First-principles data

compound	symmetry	case	method	result
Ni2GeO4	Fd-3m	at 5 GPa	PBEsol+DMFT	long-time d-shell moment in the paramagnet (maximum over sites) 1.868 Bohr magnetons; largest instantaneous d-electron local moment 1.903 Bohr magnetons
In2GaAlN4	P3m1	-	PBEsol+D3(BJ)	calculated smallest valence-to-conduction band gap at the same k-point 0.420 eV
CuSnCl3	Pm	-	DD-r2SCANH	calculated electronic band gap 3.95 eV
H8N2ClF	F-43m	at 5 GPa	HSE06+BSE	lowest direct exciton binding energy 0.906 eV; EX (lowest bright state) 6.958 eV; n at 589 nm including e–h interaction 1.709